{"compound": "orthorhombic NiVAs", "space_group": "Pnma", "method": "r²SCAN+rVV10", "total magnetic moment per atom [μ_B/atom]": 0.0}
{"compound": "Na3Mg2SbS6", "space_group": "C2/m", "method": "r²SCAN+rVV10", "total magnetic moment per atom [μ_B/atom]": 0.0}
{"compound": "NaGeBO4", "space_group": "I-4", "method": "DFT-r2SCAN", "total magnetic moment per atom [μ_B/atom]": 0.0}
{"compound": "rhombohedral Pb₄Ni₃Sc₄", "space_group": "R3", "method": "DFT-r2SCAN", "total magnetic moment per atom [μ_B/atom]": 0.0}
{"compound": "rock-salt LaS", "space_group": "Fm-3m", "method": "DFT-r2SCAN", "total magnetic moment per atom [μ_B/atom]": 0.0}
{"compound": "tetragonal CuVTi", "space_group": "P4/nmm", "method": "DFT-r2SCAN", "total magnetic moment per atom [μ_B/atom]": 0.0}
{"compound": "orthorhombic CrO₂", "space_group": "Pnma", "method": "DFT-HSE06", "total magnetic moment per atom [μ_B/atom]": 0.7, "observed": "CrO2 (rutile, P42/mnm): saturation moment per atom = 0.667 μB"}
{"compound": "tetragonal ScSbS₄", "space_group": "I4̄", "method": "r²SCAN+rVV10", "total magnetic moment per atom [μ_B/atom]": 0.0}